First-principles data

crystal; space group; case; method; remark; substitution energy [eV]
ScHfRhZn; P4mm, No. 99; In-on-Zn substitution (In_Zn), 1 in 8; PET-OMat-S (machine-learned potential); -; 0.20
KHgC2N2I; Cmcm, No. 63; Ga-on-Hg substitution (Ga_Hg), 1 in 6; DFT-HSE06; doubtful: it includes the strain energy of another functional's geometry; 0.79
Au3Ag3Al2; P-62m, No. 189; Cu-on-Au substitution (Cu_Au), 1 in 9; DFT-r2SCAN; -; 0.44
AgHg2GaTe4; I-42m, No. 121; Tl-on-Hg substitution (Tl_Hg), 1 in 8; DFT-PBEsol; -; 0.53
IrNi; R-3m, No. 166; Au-on-Ni substitution (Au_Ni), 1 in 16; r2SCAN+rVV10; -; 0.93
InGa6P7; P1, No. 1; Ge-on-Ga substitution (Ge_Ga) (site 2 of 3), 1 in 12; DFT-HSE06; doubtful: it includes the strain energy of another functional's geometry; 2.19
HfTi4C2N3; R3m, No. 160; Nb-on-Ti substitution (Nb_Ti) (site 3 of 4), 1 in 16; MACE-MPA-0 (machine-learned potential); -; 0.97
majindeite (Mg2Mo3O8); -; Zn-on-Mo substitution (Zn_Mo), 1 in 6; DFT-PBEsol; doubtful: a label or description may not fit the structure that was computed; 2.02
Hf5Co2Pt; Fmmm, No. 69; Pd-on-Pt substitution (Pd_Pt), 1 in 4; DFT-r2SCAN; -; 1.24
MgPbSSe; P-6m2, No. 187; Sb-on-S substitution (Sb_S) (next to 6 Mg), 1 in 8; PET-OMat-S (machine-learned potential); -; 2.79
AlB2-type yttrium disilicide; -; Pd-on-Si substitution (Pd_Si), 1 in 16; PET-OMAD-S (machine-learned potential); -; -2.40
YBiO3; R3c, No. 161; Sb-on-Bi substitution (Sb_Bi), 1 in 6; MACE-MPA-0 (machine-learned potential); -; 0.08
ordered W0.375Mo0.625; Pmm2, No. 25; vanadium-on-Mo substitution (site 3 of 5), 1 in 20; DFT-PBEsol; -; -0.45
Ta5AlSi2; Fmmm, No. 69; Pb-on-Al substitution (Pb_Al), 1 in 4; DFT-PBEsol; -; 1.93
Sc2Zr2BiAs; I4mm; Sn substituting for Bi, 1 in 5; DFT-PBEsol; -; -0.20
Pb6Se5; C2/m, No. 12; Bi-on-Pb substitution (Bi_Pb) (site 2 of 2), 1 in 18; DFT-PBEsol; -; 0.55
Hg3Zn4Te7; P1; Cd substituting for Hg (site 1 of 3), 1 in 6; PBEsol+D3(BJ); doubtful: it includes the strain energy of another functional's geometry; -0.38
Hf3NbC4; Cmmm, No. 65; Si-on-C substitution (Si_C) (next to 4 Hf and 2 Nb), 1 in 16; DFT-r2SCAN; -; 3.27
LaAuS2; Pbcm, No. 57; Y-on-La substitution (Y_La), 1 in 8; DFT-PBEsol; -; 0.49
Mn3Co; P63/mmc; Ni substituting for Mn, 1 in 18; DFT-HSE06; -; -1.91
Y4PtGa12; Im-3m, No. 229; Sn-on-Ga substitution (Sn_Ga) (12-fold site), 1 in 24; BEEF-vdW; doubtful: it includes the strain energy of another functional's geometry; 0.63
Pd2AuGa2; P4/mbm, No. 127; Cu-on-Au substitution (Cu_Au), 1 in 6; DFT-r2SCAN; -; 0.36
silver indium diselenide; R-3m, No. 166; Zn-on-In substitution (Zn_In), 1 in 7; DFT-r2SCAN; -; 0.86
Ca2ZnGa3Al4; P-4m2, No. 115; Cu-on-Ga substitution (Cu_Ga) (4-fold site), 1 in 12; DFT-HSE06; -; -0.08